First-principles data

Q: What does DFT-r2SCAN give for hexagonal Ca2Pd6P3 [P-62m]?
A: The formation energy per atom is -0.86 eV atom⁻¹.